Computed values

| compound | case | method | remark | energy of the initial state relative to the neutral site alone and H2 in the gas [eV] |
|---|---|---|---|---|
| vacant O site near the interface of orthorhombic-phase HfO2(100) on amorphous SiO2 | 1.8 Å into the orthorhombic HfO2 from interface 1, total charge 0, reaction: the O vacancy + H2 → 2 H on its cations | hybrid DFT (HSE06) | one path at one site in one model; an end point may not be fully relaxed; not checked against measurements | 0.12 |